{"compound": "ligand redistribution AlF3(g) + AlH3(g) → AlHF2(g) + AlH2F(g)", "method": "ωB97M-V//ωB97X-D3(BJ)", "remark": "not checked against measurements", "reaction enthalpy at 298 K [kJ/mol]": -25.0, "Gibbs energy of reaction at 100 °C and 1 bar [kJ/mol]": -32.8, "Gibbs energy of reaction at 200 °C and 1 bar [kJ/mol]": -34.8, "Gibbs energy of reaction at 300 °C and 1 bar [kJ/mol]": -36.9, "Gibbs energy of reaction at 400 °C and 1 bar [kJ/mol]": -38.9}
{"compound": "the gas-phase reaction SiH3(NEt2) + H2O → SiH3(OH) + HNEt2", "method": "CCSD(T)//PBE0-D3(BJ)", "remark": "not checked against measurements", "reaction enthalpy at 298 K [kJ/mol]": -40.8}
{"compound": "gas-phase reaction SiH2(CH3)2 → SiH(CH3)2 + H", "method": "ωB97M(2)//PBE0-D3(BJ)", "remark": "not checked against measurements", "reaction enthalpy at 298 K [kJ/mol]": 393.8}
{"compound": "ligand exchange between NbF5 and SiH3N(CH3)2 to give Nb(N(CH3)2)F4 and SiH3F in the gas phase", "method": "ωB97M-V//ωB97X-D3(BJ)", "remark": "not checked against measurements", "reaction enthalpy at 298 K [kJ/mol]": -35.1, "Gibbs energy of reaction at 100 °C and 1 bar [kJ/mol]": -35.2, "Gibbs energy of reaction at 200 °C and 1 bar [kJ/mol]": -34.7, "Gibbs energy of reaction at 300 °C and 1 bar [kJ/mol]": -34.1, "Gibbs energy of reaction at 400 °C and 1 bar [kJ/mol]": -33.5}